Simulation summary

compound & case & functional & ω$_E$ (stiffest axis, all other atoms clamped) [cm-1] & ν̃_E (intermediate-stiffness axis, all other atoms fixed) [cm-1] & Einstein-oscillator wavenumber ν̃_E for one atom vibrating along its axis of smallest force constant in an otherwise rigid lattice [cm-1] \\
\hline
corundum (Al$_2$O$_3$) & complex formed by interstitial hydrogen and a vacant oxygen site, charge -3, C1 symmetry, atom: the defect's H, with 2 Al as neighbours & r2SCAN meta-GGA & 1933 & 1495 & 958 \\